DFT results

| crystal | space group | case | functional | remark | substitution energy E_sub [eV] |
|---|---|---|---|---|---|
| Ca3Ni8Pt | No. 166 | barium-for-calcium substitution (20-fold site), substituted fraction x = 1/9 | PET-OMat-S (machine-learned potential) | - | 1.27 |
| stannite Cu2GeS4Zn | No. 121 | bismuth-for-germanium substitution, substituted fraction x = 1/4 | r2SCAN | - | 1.49 |
| α-PbO2 | Pbcn | Cl substituting for O, 1 in 16 | r2SCAN | - | 1.07 |
| HfRb4Te4 | No. 121 | phosphorus-for-tellurium substitution, substituted fraction x = 1/16 | r2SCAN+rVV10 | doubtful: it includes the strain energy of another functional's geometry | 2.29 |
| CdMg3Te4 | No. 115 | selenium-for-tellurium substitution (next to 2 Cd and 2 Mg), substituted fraction x = 1/16 | SCAN+rVV10 | doubtful: it includes the strain energy of another functional's geometry | -0.60 |
| CGa6Ti10 | No. 162 | germanium-for-gallium substitution, substituted fraction x = 1/18 | r2SCAN | - | -0.73 |
| delta-Al3Ni2 | P-3m1 | Pt substituting for Ni, 1 in 12 | HSE06 | doubtful: it includes the strain energy of another functional's geometry | -1.05 |
| GeY | No. 62 | antimony-for-germanium substitution, substituted fraction x = 1/16 | r2SCAN | - | 0.14 |
| RhYZn4 | No. 216 | lanthanum-for-yttrium substitution, substituted fraction x = 1/4 | mBEEF | doubtful: it includes the strain energy of another functional's geometry | 0.90 |
| Co3FeSi4 | No. 146 | germanium-for-silicon substitution (next to 6 Co, 1 Fe and 6 Si), substituted fraction x = 1/16 | r2SCAN | - | 0.97 |
| hexagonal perovskite Ba5O15Ta4 | - | hafnium-for-tantalum substitution (3-fold site), substituted fraction x = 1/4 | r2SCAN-L | doubtful: it includes the strain energy of another functional's geometry | 1.24 |
| Ti2Sn | P63/mmc | Lu substituting for Ti (11-fold site), 1 in 24 | HSE06 | - | 0.66 |